When Zr$_{3}$SiSe (Cmcm) (biaxially strained by +1.6% in the (001) plane) is calculated with MACE-MPA-0 (machine-learned potential), the min. optical phonon freq. at Γ (imag. as negative) is 62.32 1/cm. When Na$_{2}$HgSiSe$_{4}$ (I$\bar{4}$2m) is calculated with HISS, the min. optical phonon freq. at Γ (imag. as negative) is 33.04 1/cm.